Compound & Case & Functional & Remark & Energy change from the stoichiometric interface (relative to N2 at 0 K, uncorrected) [eV per N added] \\
\hline
wurtzite Al$_{0.67}$Sc$_{0.33}$N(0001) capacitor with short-circuited Pt(111) electrodes & 8 cation planes thick, ordered alloy with zigzag chains of the rarer cation, fcc Pt strained to fit the film, abrupt single-domain model, with 2/3 N added for each outermost cation at its top interface, polarized away from the top interface & LDA on r²SCAN+rVV10 geometries & not checked against measurements; an electrode reconstructed; includes any change in the interface's reconstruction & 0.73 \\
a shorted capacitor of wurtzite Al0.67Sc0.33N (0001) between Mo(110) electrodes & 8 cation planes thick, ordered alloy with zigzag chains of the rarer cation, bcc Mo strained to fit the film, abrupt single-domain model, with 2/3 N added for each outermost cation at its top interface, polarized away from the top interface & PBEsol with a finer k-mesh on r²SCAN+rVV10 geometries & not checked against measurements; an electrode reconstructed; includes any change in the interface's reconstruction & -0.72 \\
wurtzite Al$_{0.67}$Sc$_{0.33}$N(0001) capacitor with short-circuited Al(111) electrodes & 8 cation planes thick, ordered alloy with zigzag chains of the rarer cation, fcc Al strained to fit the film, abrupt single-domain model, with 1 N added for each outermost cation at its top interface, polarized away from the top interface & PBEsol with a finer k-mesh on r²SCAN+rVV10 geometries & not checked against measurements; an electrode reconstructed; an electrode reconstructed in the reference capacitor; includes any change in the interface's reconstruction & -2.55 \\